First-principles data

Crystal	Symmetry	Functional	max. longitudinal piezo coefficient e [C/m2]	Longitudinal piezoelectric d constant maximised over direction [pC/N]	Largest shear piezoelectric strain coefficient [pC/N]	Magnitude of the hydrostatic piezoelectric coefficient dh [pC/N]	Maximum g33 over all directions [mV m/N]	(k_t²)_max [%]
Sr3Co2TaO9	C2, no. 5	r²SCAN+U and HSE06	1.96	19.4	86.1	0.2	42.6	3.0
LiB6C	Amm2	r2SCAN meta-GGA	0.29	0.9	1.9	0.2	14.2	0.3
BiScIn2O6	R3, no. 146	r2SCAN meta-GGA	0.38	6.4	9.4	2.0	28.9	0.3
Eu3GaO6	Cmc21	r²SCAN and HSE06	0.05	1.0	3.2	1.2	8.8	0.0
SrAl2O4	P63	r2SCAN meta-GGA	0.02	0.2	2.1	0.0	1.9	0.0
chalcopyrite BeSnP2	-	r2SCAN meta-GGA	0.05	0.4	0.8	0.0	3.8	0.0
CrAsTe	P2_13, no. 198	r²SCAN and PBEsol+U	0.06	0.7	1.1	0.0	3.3	0.0
ZnGaAlTe2Se2	P1, no. 1	r²SCAN+rVV10 and r²SCAN	0.12	1.7	2.8	0.6	19.6	0.2
Na4Ga3Ge3O12I	P-43n	r2SCAN meta-GGA	0.27	5.1	8.9	0.0	93.2	1.4
Mg5TeSe4	I-4m2, no. 119	r²SCAN+rVV10 and r²SCAN	0.26	5.5	9.8	0.0	88.4	1.4
MgZrIrIn	F-43m, no. 216	r2SCAN meta-GGA	0.81	4.2	7.3	0.0	13.2	0.8
NaH2PO4·H2O	Pna2_1, no. 33	r2SCAN meta-GGA	0.17	3.9	3.9	3.3	77.7	1.3
CuCdGaS3	Cm, no. 8	r2SCAN meta-GGA	0.32	4.1	6.7	0.2	45.7	0.9
Cu4ZnFeGe2S8	Amm2, no. 38	r²SCAN and HSE06	0.04	0.4	0.9	0.0	4.7	0.0
Ag2CdSiTe2Se2	Fmm2	r²SCAN+rVV10 and r²SCAN	0.20	5.0	9.3	0.6	49.2	0.5
SrZnSnSe4	Ama2	r²SCAN+rVV10 and r²SCAN	0.15	2.6	5.1	1.5	26.8	0.3
Sn3W(PO4)6	R3	r2SCAN meta-GGA	0.23	2.1	4.4	0.5	31.0	0.6
HgZn3S4	P-43m, no. 215	r2SCAN meta-GGA	0.34	4.4	7.7	0.0	45.6	1.0
cubic cadmium sulphide	F-43m, no. 216	r2SCAN meta-GGA	0.34	6.6	11.4	0.0	78.7	1.5
Ba5P2O2	Ima2, no. 46	r²SCAN+rVV10 and r²SCAN	0.87	26.0	34.1	2.1	119	6.1
tungsten diselenide (WSe2)	P6_3mc, no. 186	r²SCAN+rVV10 and r²SCAN	0.04	0.9	1.1	0.8	17.0	0.1
WMoS4	P-6m2, no. 187	r²SCAN+rVV10 and r²SCAN	0.09	0.5	1.0	0.0	3.8	0.0
aluminum antimonide (AlSb)	-	r²SCAN+rVV10 and r²SCAN	0.10	1.2	2.2	0.0	12.3	0.1
LiFeSe4O10	Pnc2, no. 30	r²SCAN+U and HSE06	0.10	1.1	2.0	2.6	10.9	0.1